r2SCAN meta-GGA gives Zn2Ni9Mn (space group No. 123) a magnetisation of 0.70 T and a spin polarisation at Fermi level of -42 %.